First-principles data

Compound & Symmetry & Case & Functional & Remark & Formation enthalpy [eV] \\
\hline
ScBi3Sb2Te9 & P3m1 & neutral Cu interstitial, 45-atom cell, from the pure elements & vdW-DF-C09 & doubtful: it includes the strain energy of another functional's geometry & 1.00 \\
trigonal WMoCr & P3m1, No. 156 & point defect V$_{\mathrm{Cr}}^{×}$ (next to 3 Cr, 5 Mo and 6 W), 36-atom cell, chemical potentials of the pure elements & r2SCAN+rVV10 & doubtful: it includes the strain energy of another functional's geometry & 2.93 \\
monoclinic Ga$_{4}$Al$_{4}$N$_{7}$P & Cm, No. 8 & point defect V$_{\mathrm{Al}}^{×}$ (site 2 of 4), 32-atom cell, chemical potentials of the pure elements & PBEsol+D3(BJ) & doubtful: it includes the strain energy of another functional's geometry & 3.13 \\
CuCr2O4 & Fd-3m & neutral Cu-on-Cr antisite, 28-atom cell, from the pure elements & GGA-PBEsol & doubtful & 3.09 \\
hexagonal ScCo$_{2}$C & P6$_{2}$22, No. 180 & point defect V$_{\mathrm{Co}}^{×}$, 36-atom cell, chemical potentials of the pure elements & vdW-DF-cx & doubtful: it includes the strain energy of another functional's geometry & 1.62 \\
Mg2Zn5STe6 & R3m & neutral Zn-on-Mg antisite (next to 1 S and 3 Te), 42-atom cell, from the pure elements & r²SCAN & - & 0.96 \\
InAl3PAs3 & P3m1 & neutral Al vacancy (site 1 of 3), 32-atom cell, from the pure elements & GGA-PBEsol & - & 4.19 \\
tetragonal bismuth oxide bromide & P4/nmm, No. 129 & point defect V$_{\mathrm{O}}^{×}$, 24-atom cell, chemical potentials of the pure elements & HSE06+D3(BJ) & doubtful: it includes the strain energy of another functional's geometry & 3.87 \\
tetragonal AuCuIn$_{4}$ & P4/mmm, No. 123 & point defect V$_{\mathrm{Cu}}^{×}$, 24-atom cell, chemical potentials of the pure elements & LDA & doubtful: it includes the strain energy of another functional's geometry & 0.41 \\
ScRh2Si & I4/mmm & neutral Rh-on-Si antisite, 32-atom cell, from the pure elements & MACE-MPA-0 (machine-learned potential) & doubtful: it relaxed to a cell whose proportions differ from the given one's by over 8% & 1.50 \\
rhombohedral MgSc$_{2}$Au$_{4}$Al & R$\bar{3}$m, No. 166 & point defect V$_{\mathrm{Sc}}^{×}$, 32-atom cell, chemical potentials of the pure elements & GGA-PBEsol & - & 2.72 \\
MoBr3 & Pmmn & neutral Mo vacancy, 32-atom cell, Br-rich & rVV10 & - & -2.09 \\
orthorhombic InGa$_{2}$AlP$_{4}$ & Pmm2, No. 25 & point defect P$_{\mathrm{In}}^{×}$, 32-atom cell, chemical potentials of the pure elements & GGA-PBEsol & - & 2.07 \\
rhombohedral Ir$_{2}$CoAl$_{4}$ & R$\bar{3}$m, No. 166 & point defect V$_{\mathrm{Al}}^{×}$ (11-fold site), 28-atom cell, chemical potentials of the pure elements & r²SCAN & - & 3.79 \\
cubic TiNbZn$_{4}$ & F$\bar{4}$3m, No. 216 & point defect V$_{\mathrm{Zn}}^{×}$, 24-atom cell, chemical potentials of the pure elements & GGA-PBEsol & - & 1.82 \\
triclinic Ga$_{6}$PAs$_{2}$Sb$_{3}$ & P1, No. 1 & point defect V$_{\mathrm{Ga}}^{×}$ (site 2 of 6), 24-atom cell, chemical potentials of the pure elements & vdW-DF3-opt2 & doubtful: it includes the strain energy of another functional's geometry & 1.50 \\
WVS3Se & P3m1, no. 156 & neutral vacancy on the vanadium sublattice (next to 3 S and 3 Se), 36 atoms per supercell, pure elements as reference & rVV10 & doubtful: the cells may differ in a second way, such as a distortion that only some of them made, so their differences needn't come from the stated change & 3.53 \\
TaNb4VN6 & R3 & neutral V-on-Ta antisite, 48-atom cell, from the pure elements & r²SCAN & - & 0.35 \\
monoclinic Ru$_{5}$Pt$_{7}$ & Cm, No. 8 & point defect C$_{\mathrm{i}}^{×}$, Pt-rich limit, 36-atom supercell & r2SCAN+SOC & doubtful: it includes the strain energy of another functional's geometry & 1.66 \\
tetragonal Ca$_{2}$MgGa$_{3}$Al$_{4}$ & P$\bar{4}$m2, No. 115 & point defect V$_{\mathrm{Ca}}^{×}$, 30-atom cell, chemical potentials of the pure elements & PET-OMat-S (machine-learned potential) & - & 2.23 \\
trigonal Ti$_{3}$TaNb$_{2}$Ru$_{6}$ & P$\bar{3}$m1, No. 164 & point defect V$_{\mathrm{Ru}}^{×}$ (next to 4 Nb and 4 Ti), 36-atom cell, chemical potentials of the pure elements & optB86b-vdW & doubtful: it includes the strain energy of another functional's geometry & 1.28 \\
cubic V$_{3}$Ir & Fm$\bar{3}$m, No. 225 & point defect v$_{\mathrm{Ir}}^{×}$, V-rich limit, 32-atom supercell & r2SCAN-L & doubtful: it includes the strain energy of another functional's geometry & 2.54 \\
trigonal HfPt$_{2}$O$_{6}$ & P$\bar{3}$1m, No. 162 & point defect V$_{\mathrm{O}}^{×}$, 27-atom cell, chemical potentials of the pure elements & r2SCAN+D3(BJ) & - & 2.87 \\
Pt5Pd3 & P4/mmm & neutral Pt vacancy (site 2 of 3), 32-atom cell, Pt-rich & GGA-PBEsol & - & 1.00 \\
rhombohedral Pd$_{3}$SbO$_{8}$ & R$\bar{3}$m, No. 166 & point defect He$_{\mathrm{i}}^{×}$, 24-atom cell, chemical potentials of the pure elements & GGA-PBEsol & - & 0.38 \\
InGa7P2As6 & Cmm2 & neutral In-on-Ga antisite (site 1 of 5), 32-atom cell, from the pure elements & mBEEF & doubtful: it includes the strain energy of another functional's geometry & 0.30 \\
hexagonal zinc sulphide & - & point defect Cu$_{\mathrm{i}}^{×}$, S-rich limit, 36-atom supercell & r²SCAN & - & 3.13 \\
orthorhombic Mg$_{2}$Pt$_{5}$Au & Pbam, No. 55 & point defect V$_{\mathrm{Pt}}^{×}$ (site 2 of 3), 32-atom cell, chemical potentials of the pure elements & GGA-PBEsol & - & 1.64 \\
trigonal Al$_{6}$P$_{2}$AsSb$_{3}$ & P3m1, No. 156 & point defect V$_{\mathrm{P}}^{×}$ (site 2 of 2), 48-atom cell, chemical potentials of the pure elements & vdW-DF-cx & doubtful: it includes the strain energy of another functional's geometry & 3.03 \\
monoclinic Hf$_{2}$VSnS$_{8}$ & P2/m, No. 10 & point defect v$_{\mathrm{Hf}}^{×}$, 36-atom cell, chemical potentials of the pure elements & HSE06+D3(BJ) & doubtful: it includes the strain energy of another functional's geometry & 10.09 \\
monoclinic K$_{2}$Cd$_{2}$STe$_{2}$ & C2/m, No. 12 & point defect O$_{\mathrm{i}}^{×}$, 28-atom cell, chemical potentials of the pure elements & HSE06 & - & -0.45 \\
BaMg6Ag2 & P4/mmm & neutral Ag vacancy, 36-atom cell, from the pure elements & SevenNet-0 (machine-learned potential) & - & 0.72 \\